SrTiO3 (amorphous), reaction Ti-O + NH3 → Ti-NH2 + H-O of one molecule with one Ti-O bond, at a representative 1.83 Å Ti–O bond, attacked Ti coordinated by 5 O, leaving O by 2 Ti and 2 Sr at 90°, 94° and 129° to the bond by transition-state theory on r²SCAN+rVV10 (remark: not checked against measurements; a learned potential made the glass; other bonds change too; the search is unsure in glasses with a metal; the attacked bond doesn't fully break; no tunnelling or back reaction) -> log10 of the rate per bond in s⁻¹ (in equilibrium with the gas at 1 bar, 400 °C) -7.8, log10 of the rate per bond in s⁻¹ (in equilibrium with the gas at 1 bar, 900 °C) -2.3
non-crystalline In-Ga oxide of metal composition In:Ga = 2:1, O atom (bonded to 2 In and 1 Ga; 2.92 Å from the defect) at an O vacancy (charge 0; the missing O was bonded to 2 In and 1 Ga; nearest metals Ga at 1.7 Å, In at 1.9 Å, In at 2.4 Å, In at 3.0 Å and Ga at 3.1 Å) by LAK on r²SCAN geometries (remark: such values missed their lab check; a learned potential made the glass) -> quadrupole coupling C_Q of ¹⁷O 4.88 MHz
clean (-111) surface of HfO2 in the monoclinic phase, band of the torsion of CH3 bonded to N (the 3rd highest in wavenumber of 3 such; one mode per cell) at the reacting site after the step SiMe2(NMe2)2 → SiMe2(NMe2)* + NMe2*, lateral cell size 1.3 nm² by DFT (PBEsol) (remark: not checked against measurements; the product may have lower forms; less sure, as it couples to atoms that were held) -> infrared intensity (per cell, field normal to the surface) 0.3 km/mol
Ni(CO)3 on Al/Ni-terminated NiAl(110) with 12.8 preadsorbed Al atoms/nm², simulation cell of 0.94 nm² in the surface plane by rev-vdW-DF2 (remark: the surface itself rearranges) -> work function change on adsorption 0.17 eV, highest harmonic wavenumber of the adsorbate 2042 cm-1
clean MgO(100), ordered monolayer of the alcohol C12H26O (R-OH → RO* + H*, R = dodecyl, H* on a surface anion), molecules packed at 4.55 per nm², 2 to a cell by rev-vdW-DF2 (remark: this kind of calculation missed its lab check; such tilts were far too large; protons moved, so the layer isn't quite the equation's product) -> mean tilt of the tails from the surface normal 39 degrees
interstitial H in amorphous In-Sn-Zn oxide (In:Sn:Zn = 3:1:2), 145-atom sample no. 5, Fermi level at the conduction band minimum, against ½H2 by HISS (remark: a learned potential made the glass; not checked against measurements) -> formation energy at the most stable site (charge +1) -1.18 eV, formation energy at the most stable site (charge -1, counting only the hydride at -1) 0.85 eV, formation energy at the most stable site (charge -1, as a hydroxyl beside two trapped electrons) 0.22 eV
TiN(111) with a full NH adlayer extending the nitrogen sublattice, N atom (in NH3, which has no bond to the surface; bonded to 3 H; accepting an H bond from N, donating an H bond to N) of reacted NH2 (turned into NH3 (with H from the slab, with no bond to the surface)), adsorbate coverage of 1.08 per nm² by r²SCAN ΔSCF on r²SCAN+rVV10 geometries (remark: not checked against measurements; an idealized termination; other products may be lower) -> initial-state part of the N 1s shift (relative to N bonded to 3 H in gaseous NH3, after adding the adsorbate-free surface's work function) -0.81 eV
non-crystalline In-Zn oxide of metal composition In:Zn = 1:3, Zn atom (bonded to 4 O; 3.15 Å from the defect) at an O vacancy holding two H (charge 0; as two H on metals; the missing O was bonded to 4 Zn; nearest metals Zn at 1.7 Å, Zn at 2.0 Å, Zn at 2.5 Å, Zn at 3.1 Å and Zn at 3.4 Å) by LAK on r²SCAN geometries (remark: such values missed their lab check; a learned potential made the glass; includes a lasting rearrangement of the glass) -> quadrupole coupling C_Q of ⁶⁷Zn -11.2 MHz